Computed values

formula; space group; case; theory; remark; result
one Pd atom on free-standing graphene with a single C vacancy, at 2% biaxial tension; -; -; RPBE on r2SCAN+rVV10 geometries; the same calculation in r2SCAN+rVV10 missed its lab check; "maximum binding energy over all sites, relative to the free atom (positive = bound) 5.03 eV; transition-state energy relative to the isolated atom, for passage through the sheet -2.11 eV; energy at the most stable site relative to an adatom on the pristine sheet -4.27 eV; energy of the penetration transition state referenced to the adatom on the pristine sheet -1.35 eV"
gas-phase dissociation Si(NMe2)2(OH)⁺ → Si(NMe2)(OH) + NMe2⁺; -; -; ωB97M-V//ωB97X-D3(BJ); "not checked against measurements; a ground state's spin is unsure; the ion is taken intact, though it has a lower isomer"; dissociation energy (T = 0 K) 5.24 eV
initially bare AlN(10-10), after adsorbing 1.1 HCl per nm²; -; 0.93 nm² cell; r2SCAN+rVV10; -; vacuum level offset between the modified and unmodified surfaces (modified minus unmodified), referenced to the bulk-like region of the slab 0.57 eV
isolated I⁰–Os⁰ atom pair; -; lowest electronic state found, relative to the separate atoms; scalar-relativistic ωB97M-V; not checked against measurements; "pair potential V(r) at r = 0.9 Å 505.7 eV; pair potential V(r) at r = 1 Å 321.9 eV; pair potential V(r) at r = 1.1 Å 207.7 eV"
the reaction Al(CH3CH(CH2)CH3)2(Me-amd)* → Al(CH3CH(CH2)CH3)(Me-amd)* + CH3CH(CH2)CH3* on Al/Rh-terminated RhAl(110); -; Me-amd: N,N'-dimethylacetamidinate; harmonic transition-state theory on RPBE//rev-vdW-DF2; the reactant is unbound in this method, so this means little; "log10 kf(200 °C) in s⁻¹ 10.2; log10 kf(300 °C) in s⁻¹ 10.8; log10 kf(400 °C) in s⁻¹ 11.3"
gas-phase reaction GaH3(PMe3) → GaH3 + PMe3; -; -; a collision-limit estimate on ωB97M(2)//PBE0-D3(BJ); not checked against measurements; "log10 of the upper limit to the high-pressure-limit rate constant (s⁻¹) at 200 °C 6.2; log10 of the upper limit to the high-pressure-limit rate constant (s⁻¹) at 300 °C 8.0; log10 of the upper limit to the high-pressure-limit rate constant (s⁻¹) at 400 °C 9.4"
cubic CaAl2; Fd-3m, No. 227; Al_i defect, in an open site, not as a dumbbell, lowest such form found; r2SCAN + dilute-defect thermodynamics with r2SCAN vibrations; not checked against measurements; "log10 of the equilibrium defect concentration per lattice site at 400 °C in the stoichiometric crystal -20.2; log₁₀ of the thermal-equilibrium defect concentration per lattice site at 400 °C for an 0.2 at.% Al excess -17.9; log₁₀ of the thermal-equilibrium defect concentration per lattice site at 400 °C for an 0.2 at.% Ca excess -23.4"
[Fe(C3H3O4)(H2O)5]2+ in water; -; "octahedral, sextet, ligand bound by 1 carboxyl O, protonated at carboxyl O; ligand, in any protonation state: malonate"; B3LYP-D4/C-PCM with 12 explicit outer waters; -; "mean iron–carboxyl oxygen bond length 1.974 angstrom; d_avg(Fe–OH₂) 2.048 angstrom; number of solute–H···OH₂ hydrogen bonds to the outer waters 9; no. of H-bonds accepted from outer H₂O 2"